interstitial O in a-InGaZnO$_{4}$ cooled at a rate of 270 K ps⁻¹, at a site where it rests at charge 0 as a peroxide ion, with O bonded to Ga at 2.05 Å, and O bonded to Zn at 1.98 Å, In at 2.28 Å, In at 2.29 Å
functional: HSE
remark: a learned potential made the glass; not checked against measurements, and a related check on crystals missed; a single hole may be bound too weakly; one site in one model; includes a lasting rearrangement of the glass; a lower form of another sort isn't counted
effective correlation energy U: -0.71 eV

substitutional Si on the C site near the SiO$_{2}$/4H-SiC(1-100) interface, site with 1 O and 3 Si neighbors in amorphous SiO$_{2}$, 0.2 Å away from interface 1
functional: r²SCAN
remark: one site in one model; a lower electronic state wasn't relaxed; includes a wider rearrangement of the stack; the same calculation in HSE06 missed its lab check
effective correlation energy U (negative for negative-U behavior), charge state +1: 0.56 eV